At the r2SCAN meta-GGA level, Na2Ag5F8 in C2/m shows a magnetic moment per atom of 0.00 μB per atom.
At the r2SCAN meta-GGA level, Co3Rh4Ga in Im-3m shows a magnetic moment per atom of 1.22 μB per atom.
At the r2SCAN meta-GGA level, LiVS2 in P-3m1 shows a magnetic moment per atom of 0.00 μB per atom.
According to r2SCAN meta-GGA, CuVO4 in C2/c has a magnetic moment per atom of 0.00 μB per atom.